trigonal LiCrVF6 (P312, No. 149) was studied in r2SCAN+U, where its formation energy equals -3.0 eV per atom.

monoclinic K4Au5Sn (C2/m, No. 12) was studied in r2SCAN, where its density equals 7.42 g/cm³, its cohesive energy equals 2.72 eV/atom and its states at Fermi level equals 0.22 per eV per atom.

monoclinic Nd2O2(SO4) (C2/c, No. 15) was studied in r2SCAN+rVV10 (remark: 4f moments left out), where its magnetic moment equals 0.0 μB per atom.

Within r2SCAN, tetragonal SrIr2As2 (I4/mmm, No. 139) (without spin polarization) is found to have a bulk modulus of 98 GPa.

cubic CaSn (Pm-3m, No. 221) was studied in PBE, where its density equals 4.55 g/cm³, its energy above competing phases equals 68 meV/atom, its cohesive energy equals 3.12 eV/atom and its states at Fermi level equals 0.49 per eV per atom.

cubic Li2HgSn (Fm-3m, No. 225) was studied in r2SCAN, where its theoretical band gap equals 0.0 eV.

MgTaBO5 (C2/c) was studied in PBE, where its magnetic moment equals 0.0 μB per atom.

Cs2PdI4 (I4/mmm) was studied in r2SCAN+rVV10, where its density equals 4.26 g/cm³ and its cohesive energy equals 2.80 eV/atom.

trigonal NaLiNiF6 (P321, No. 150) was studied in r2SCAN+U, where its magnetic moment equals 0.0 μB per atom.

orthorhombic YFeNiGeSi (Imm2, No. 44) was studied in r2SCAN, where its magnetic moment equals 0.0 μB per atom.

orthorhombic Ba2CoO3I (Cmcm, No. 63) was studied in r2SCAN+U+rVV10, where its density equals 5.82 g/cm³ and its energy above competing phases equals -17 meV/atom.

Within r2SCAN, CaMnC (P4/nmm) is found to have a largest atomic moment of 1.88 μB, a magnetisation of 0.00 T, a size of the spin polarisation at Fermi level of 0.0 % and a lead of parallel spins over the best other order of -12 meV per magnetic atom.

Ni3InH (P63/mmc) (element: H) was studied in r2SCAN, where its mean binding energy of the H equals 0.33 eV per atom, its swelling with the H, against the emptied crystal equals 2.9 %, its energy above rivals with all the H removed equals 54 meV per atom, its size of the swelling with its H equals 2.9 % and its mean binding energy of H equals 0.33 eV.

Within HSE06, SrWO4 (Cmcm) is found to have a theoretical band gap of 6.2 eV.

tetragonal CsCu3O4 (P4/mmm, No. 123) was studied in r2SCAN+rVV10, where its volume equals 17 Å³ per atom.

Sr2HfTiO6 (P21) was studied in r2SCAN, where its density equals 6.39 g/cm³, its energy above competing phases equals 16 meV/atom and its cohesive energy equals 6.71 eV/atom.